| crystal | symmetry | case | functional | result |
|---|---|---|---|---|
| NbOsSb | F-43m, cubic | neutral antisite osmium on the antimony sublattice (Os_Sb), 24-atom cell, μi = μi(pure element) | MS1 | defect formation energy 3.89 eV |
| Na5AuBr4 | C2/m, monoclinic | - | HSE06 | ΔEf -1.40 eV atom⁻¹ |